Simulation summary

| compound | symmetry | theory | modulus of rigidity (Hill average) [GPa] | Hill Young's modulus EH [GPa] | elastic stiffness c11 [GPa] | elastic stiffness c12 [GPa] | elastic stiffness c13 [GPa] |
|---|---|---|---|---|---|---|---|
| CsPdO6Cl | P312, trigonal | DFT-r2SCAN | 27.61 | 72.36 | 167.8 | 74.55 | 20.10 |